Computed values

Formula	Symmetry	Functional	Remark	Result	experimental value
NO2ClF2	P-1, #2	HSE06	-	computed min. direct gap 4.35 eV	-
rock salt CaTe	-	HSE06	-	computed min. direct gap 3.53 eV; crystallographic density D_x 4.29 g cm⁻³; decomposition energy (negative if stable) -953 meV/atom	density = 4.33 g/cm³ (B1)
W2XeS4	P-6m2, #187	HSE06	-	computed min. direct gap 2.26 eV	-
ThTe2I2	C2/m, #12	r²SCAN+D4	-	computed min. direct gap 1.15 eV	-
NaGeTaS5	P-1, #2	r²SCAN+rVV10	-	computed min. direct gap 0.87 eV	-
Sn2SeS	Pmn21, #31	HSE06	-	computed min. direct gap 1.40 eV	-
Li2RbCsCl4	P4mm, #99	HSE06	-	computed min. direct gap 6.75 eV	-
perovskite MgKF3	-	HSE06	-	computed min. direct gap 9.73 eV	-
InCdLiO3	C2/c, #15	HSE06	-	computed min. direct gap 2.38 eV	-
Nb5KO13	Pbcm, #57	HSE06	-	computed min. direct gap 4.03 eV	-
NbCu3Se2S2	Cmm2, #35	HSE06	-	computed min. direct gap 2.80 eV	-
BiAgSeS	Cmc21, #36	HSE06	-	computed min. direct gap 1.96 eV	-
K2CN2	C2/m, #12	HSE06+D3	-	computed min. direct gap 4.81 eV; crystallographic density D_x 2.28 g cm⁻³; decomposition energy (negative if stable) -200 meV/atom	-
NbDySr2O6	P21/c, #14	HSE06	4f levels left out	computed min. direct gap 4.92 eV	-
ScTlSe2	R-3m, #166	HSE06	-	computed min. direct gap 1.94 eV	-
ZrInKBr6	R3, #146	HSE06	-	computed min. direct gap 3.27 eV	-